formula; symmetry; system; theory; remark; result
L12 TiAl₃; #221; point defect Ir_Ti, 25% Ir-doped; r2SCAN; -; electronic density of states near the Fermi level (within about 0.4 eV) 0.410 states/eV per atom
Hf₄AuZnC₂; #187; point defect V_Zn[0], periodic cell with 32 atoms; PBEsol; -; electronic density of states near the Fermi level (within about 0.4 eV) 0.611 states/eV per atom
AgSnBi; #216; point defect Hg_Ag, 1 out of 8; PBEsol; -; electronic density of states near the Fermi level (within about 0.4 eV) 0.385 states/eV per atom
Zn₃GaO₄; #121; -; HSE06; -; electronic density of states near the Fermi level (within about 0.4 eV) 0.089 states/eV per atom
Pd3TeS2; R32; -; PBEsol; -; electronic density of states near the Fermi level (within about 0.4 eV) 0.560 states/eV per atom
NbWMoSe₆; #8; point defect As_Se (site 3 of 6), 1 out of 18; HSE12s; -; electronic density of states near the Fermi level (within about 0.4 eV) 0.298 states/eV per atom
La₄Po₃Te; #221; -; AM05+SOC; -; electronic density of states near the Fermi level (within about 0.4 eV) 0.779 states/eV per atom
Au₁₅AgIn₄; #123; -; SG4; -; electronic density of states near the Fermi level (within about 0.4 eV) 0.325 states/eV per atom
Cu₂PdGeSe₄; #121; -; r2SCAN; -; electronic density of states near the Fermi level (within about 0.4 eV) 0.557 states/eV per atom
K₂NaZnF₆; #87; point defect Sr_K, 1 out of 6; SG4; -; electronic density of states near the Fermi level (within about 0.4 eV) 0.540 states/eV per atom
Sc₃Si; #62; point defect V_Sc[0] (3-fold site), periodic cell with 32 atoms; MGGAC; -; electronic density of states near the Fermi level (within about 0.4 eV) 0.967 states/eV per atom
Mn₂AuN; #166; -; HSE06; -; "electronic density of states near the Fermi level (within about 0.4 eV) 0.297 states/eV per atom; electron spin polarization in an energy window around EF 31.82 %; largest local magnetic moment (spin contribution) 3.872 Bohr magnetons"
La₃Pt₂AuIn₃; #189; -; HSE06; -; electronic density of states near the Fermi level (within about 0.4 eV) 0.514 states/eV per atom
SrCu₂SnSb₂; #164; -; BLYP; -; electronic density of states near the Fermi level (within about 0.4 eV) 0.192 states/eV per atom
Ba₂CuO₃; #71; point defect Br_O (next to 2 Cu), 1 out of 15; PBEsol; -; electronic density of states near the Fermi level (within about 0.4 eV) 0.121 states/eV per atom
TiNi₂Cu; #59; point defect Nb_Ti, 1 out of 8; HSE06; -; electronic density of states near the Fermi level (within about 0.4 eV) 0.355 states/eV per atom
TaIr₂Ga; #123; -; r2SCAN; -; electronic density of states near the Fermi level (within about 0.4 eV) 0.394 states/eV per atom
Nb₂NiSi₂; #71; -; r2SCAN; -; electronic density of states near the Fermi level (within about 0.4 eV) 0.317 states/eV per atom
La₇Bi₃N₂; #139; -; PBEsol; -; electronic density of states near the Fermi level (within about 0.4 eV) 0.780 states/eV per atom
Zr₈SnSi₃Ge₄; #8; -; PBEsol; -; "electronic density of states near the Fermi level (within about 0.4 eV) 0.323 states/eV per atom; Zr₂SiGe–Zr₂SnGe mixing energy (Pmc21 endmembers as reference) 7.017 meV per atom"
Mg₄Ag₃Ge; #166; -; HISS; -; electronic density of states near the Fermi level (within about 0.4 eV) 0.228 states/eV per atom
Sc₂Zr₃Zn₂; #160; point defect Mg_Zn (next to 4 Sc, 3 Zn and 4 Zr), 1 out of 8; PBEsol; doubtful: the average over energy may be far from the value at the Fermi level itself, and can even change the other way; electronic density of states near the Fermi level (within about 0.4 eV) 0.787 states/eV per atom
Zn₄SiGe₃As₈; #5; -; PBEsol; -; "electronic density of states near the Fermi level (within about 0.4 eV) 0.119 states/eV per atom; ZnGeAs₂–ZnSiAs₂ mixing energy (Ama2 endmembers as reference) 3.078 meV per atom"
A15 Mo3Al; Pm-3n; Pb substituting for Al, 1 in 8; HSE06; -; electronic density of states near the Fermi level (within about 0.4 eV) 0.395 states/eV per atom